Simulation summary

post-reactive complex in the gas-phase abstraction reaction of RhCl3 with SiH3 to give RhCl2 and SiH3Cl, spin doublet by PBE0-D3(BJ)//ωB97X-D3(BJ) (remark: not checked against measurements; a ground state's spin is unsure) => enthalpy at 298 K relative to the separated reactants -317.9 kJ/mol